Computed values

* ordered KAuSe1.5S0.5 (No. 38): DFT (r2SCAN) E_f -0.71 eV/atom
* LaRhAsF (No. 129): DFT-PBEsol E_f -2.06 eV/atom
* HfSn2Te6 (No. 164): rev-vdW-DF2 atomic volume 32.6 Å3/atom
* IrNiSi2 (No. 31): PET-OMat-S (machine-learned potential) atomic volume 13.5 Å3/atom
* CuAgBr2 (No. 115): r2SCANh calculated VBM–CBM gap 1.60 eV
* GaAl2Sb3 (No. 20): hybrid DFT (HSE06) calculated VBM–CBM gap 1.52 eV
* ordered Sn0.2Ge0.2Si0.6 (No. 160): DFT-PBEsol compression modulus 71 GPa
* B4PAs2Sb (No. 25): DFT-PBEsol (remark: without LO-TO splitting) top zone-centre optical mode 757 1/cm
* LiAuH2 (No. 166), uniaxially strained by -2% along [11-20]: DFT (r2SCAN) ΔE vs. the undeformed cell 0.648 meV atom⁻¹, uniaxial stress (tension positive) -0.996 GPa
* ordered Hf0.25Zr0.5Ti0.25O2 (No. 6), +2% (001) biaxial strain: MACE-MPA-0+D3(BJ) (machine-learned potential) atomic volume 20.5 Å3/atom
* diiron carbide (No. 140): AM05 density of electronic states g(E) within roughly 0.2 eV on either side of the Fermi level 0.919 states/eV per atom, spin polarization near E_F -36.67 %, maximum atom-resolved spin moment 1.691 μ_B
* Sr2CaAl (No. 99): hybrid DFT (HSE06) compression modulus 19 GPa
* VReP2 (No. 164): r2SCAN-L atomic volume 13.7 Å3/atom
* K4H2ClBr (No. 10), +1.5% (001) biaxial strain: DFT-PBEsol (remark: without LO-TO splitting) top zone-centre optical mode 585 1/cm
* Pd3Cu2AuIn6 (No. 148): DFT-PBEsol atomic volume 19.8 Å3/atom
* HfSH2 (No. 166): HSE06+D3(BJ) E_f -1.01 eV/atom